{"formula": "orthorhombic Ag₃PSe₄", "sg": "Pmn2₁", "xc": "HSE06 with spin-orbit coupling where it matters, averaged at 300 K, over all directions", "HSE06 mean hole effective mass mh* [m_0]": 1.15}
{"formula": "tetragonal ordered Cu₂Cd₀.₅Zn₀.₅GeS₄", "sg": "P4̄2m", "xc": "HSE06 with spin-orbit coupling where it matters, averaged at 300 K, over all directions", "HSE06 mean hole effective mass mh* [m_0]": 0.84}
{"formula": "chalcopyrite CdSiAs₂", "sg": "I4̄2d", "xc": "HSE06 with spin-orbit coupling where it matters, averaged at 300 K, over all directions", "HSE06 mean hole effective mass mh* [m_0]": 0.30}
{"formula": "tetragonal Ag₂HgSiTe₄", "sg": "I4̄2m", "xc": "HSE06 with spin-orbit coupling where it matters, averaged at 300 K, over all directions", "HSE06 mean hole effective mass mh* [m_0]": 0.47}
{"formula": "monoclinic Cu₂CdGeTe₂S₂", "sg": "C2", "xc": "HSE06 with spin-orbit coupling where it matters, averaged at 300 K, over all directions", "HSE06 mean hole effective mass mh* [m_0]": 0.45}
{"formula": "InAlSb2", "sg": "P-4m2", "xc": "HSE06 with spin-orbit coupling where it matters, averaged at 300 K, over all directions", "HSE06 mean hole effective mass mh* [m_0]": 0.30}
{"formula": "monoclinic Cu₂ZnSiTe₂Se₂", "sg": "C2", "xc": "HSE06 with spin-orbit coupling where it matters, averaged at 300 K, over all directions", "HSE06 mean hole effective mass mh* [m_0]": 0.52}
{"formula": "orthorhombic AgCu₂PS₄", "sg": "Pmn2₁", "xc": "HSE06 with spin-orbit coupling where it matters, averaged at 300 K, over all directions", "HSE06 mean hole effective mass mh* [m_0]": 0.73}
{"formula": "InGa2N3", "sg": "Cmc21", "xc": "HSE06 with spin-orbit coupling where it matters, averaged at 300 K, over all directions", "HSE06 mean hole effective mass mh* [m_0]": 1.38}
{"formula": "orthorhombic ordered CdTe₀.₇₅Se₀.₂₅", "sg": "Pmm2", "xc": "HSE06 with spin-orbit coupling where it matters, averaged at 300 K, over all directions", "HSE06 mean hole effective mass mh* [m_0]": 0.48}
{"formula": "defect chalcopyrite ZnAl₂Te₄", "xc": "HSE06 with spin-orbit coupling where it matters, averaged at 300 K, over all directions", "HSE06 mean hole effective mass mh* [m_0]": 0.67}
{"formula": "monoclinic CuHgInTe₃", "sg": "Cm", "xc": "HSE06 with spin-orbit coupling where it matters, averaged at 300 K, over all directions", "HSE06 mean hole effective mass mh* [m_0]": 0.38}
{"formula": "monoclinic Cu₂CdSnTe₃S", "sg": "Cm", "xc": "HSE06 with spin-orbit coupling where it matters, averaged at 300 K, over all directions", "HSE06 mean hole effective mass mh* [m_0]": 0.50}
{"formula": "hexagonal InGaO₃", "xc": "HSE06 with spin-orbit coupling where it matters, averaged at 300 K, over all directions", "HSE06 mean hole effective mass mh* [m_0]": 2.57}
{"formula": "B1 CaPo", "xc": "HSE06 with spin-orbit coupling where it matters, averaged at 300 K, over all directions", "HSE06 mean hole effective mass mh* [m_0]": 0.35}
{"formula": "orthorhombic SrCaSn", "sg": "Pnma", "xc": "HSE06 with spin-orbit coupling where it matters, averaged at 300 K, over all directions", "HSE06 mean hole effective mass mh* [m_0]": 0.46}
{"formula": "tetragonal Cu₂MgSnTe₄", "sg": "I4̄2m", "xc": "HSE06 with spin-orbit coupling where it matters, averaged at 300 K, over all directions", "HSE06 mean hole effective mass mh* [m_0]": 0.47}
{"formula": "tetragonal SrBe₂N₂", "sg": "I4/mcm", "xc": "HSE06 with spin-orbit coupling where it matters, averaged at 300 K, over all directions", "HSE06 mean hole effective mass mh* [m_0]": 2.38}
{"formula": "rhombohedral ZnAlAsS", "sg": "R3m", "xc": "HSE06 with spin-orbit coupling where it matters, averaged at 300 K, over all directions", "HSE06 mean hole effective mass mh* [m_0]": 0.45}
{"formula": "tetragonal BaCu₂O₂", "sg": "I4₁/amd", "xc": "HSE06 with spin-orbit coupling where it matters, averaged at 300 K, over all directions", "HSE06 mean hole effective mass mh* [m_0]": 1.53}
{"formula": "tetragonal ordered Mg₀.₅Cd₀.₅GeP₂", "sg": "I4̄", "xc": "HSE06 with spin-orbit coupling where it matters, averaged at 300 K, over all directions", "HSE06 mean hole effective mass mh* [m_0]": 0.50}
{"formula": "tetragonal DyAgSe₂", "sg": "I4₁md", "xc": "HSE06 with spin-orbit coupling where it matters, averaged at 300 K, over all directions", "remark": "without spin-orbit coupling", "HSE06 mean hole effective mass mh* [m_0]": 0.47}
{"formula": "trigonal CaAg₂Te₂", "sg": "P3̄m1", "xc": "HSE06 with spin-orbit coupling where it matters, averaged at 300 K, over all directions", "HSE06 mean hole effective mass mh* [m_0]": 0.38}
{"formula": "rhombohedral HgGa₄Sb₄Te", "sg": "R3m", "xc": "HSE06 with spin-orbit coupling where it matters, averaged at 300 K, over all directions", "HSE06 mean hole effective mass mh* [m_0]": 0.22}
{"formula": "monoclinic BaAs₂", "sg": "Pc", "xc": "HSE06 with spin-orbit coupling where it matters, averaged at 300 K, over all directions", "HSE06 mean hole effective mass mh* [m_0]": 1.55}
{"formula": "orthorhombic ScAsTe", "sg": "Pnma", "xc": "HSE06 with spin-orbit coupling where it matters, averaged at 300 K, over all directions", "HSE06 mean hole effective mass mh* [m_0]": 0.36}
{"formula": "tetragonal Ag₂BeSnS₄", "sg": "I4̄", "xc": "HSE06 with spin-orbit coupling where it matters, averaged at 300 K, over all directions", "HSE06 mean hole effective mass mh* [m_0]": 1.14}
{"formula": "tetragonal AgCuHgGeS₄", "sg": "I4̄", "xc": "HSE06 with spin-orbit coupling where it matters, averaged at 300 K, over all directions", "HSE06 mean hole effective mass mh* [m_0]": 0.99}
{"formula": "tetragonal SrZnAsF", "sg": "P4/nmm", "xc": "HSE06 with spin-orbit coupling where it matters, averaged at 300 K, over all directions", "HSE06 mean hole effective mass mh* [m_0]": 0.53}
{"formula": "rhombohedral ZnGaPS", "sg": "R3m", "xc": "HSE06 with spin-orbit coupling where it matters, averaged at 300 K, over all directions", "HSE06 mean hole effective mass mh* [m_0]": 0.52}
{"formula": "AgCuS", "sg": "Cmcm", "xc": "HSE06 with spin-orbit coupling where it matters, averaged at 300 K, over all directions", "HSE06 mean hole effective mass mh* [m_0]": 0.57}
{"formula": "AgAl3As2Te2", "sg": "P-4m2", "xc": "HSE06 with spin-orbit coupling where it matters, averaged at 300 K, over all directions", "HSE06 mean hole effective mass mh* [m_0]": 0.65}